| compound | functional | remark | reaction energy relative to isolated adsorbed species, without coadsorbate interactions [eV] |
|---|---|---|---|
| cyclo[CCCCCH(O)CH]_ad → CCHCH(O)CCC_ad on the (110) surface of Mo | optB88-vdW//rev-vdW-DF2 | not checked against measurements | -0.86 |